formula	system	functional	remark	interatomic distance from the attacked Hf center to the leaving-group O [Å]	r(Hf_attacked–N_molecule) [Å]	separation between the incoming molecule's N and the transferred H [Å]	d(O_leaving–H_transferred) [Å]
glassy HfAl₂O₅	reaction Hf-O + NH3 → Hf-NH2 + H-O of one molecule with one Hf-O bond, at a typical 2.12 Å Hf–O bond (attacked Hf with CN = 6 to O, leaving O bound to 2 Al + 1 Hf, angles 117° and 132° to the bond), initial state with the molecule next to it	r2SCAN+rVV10	a learned potential made the glass; other bonds change too	2.12	3.33	1.02	2.59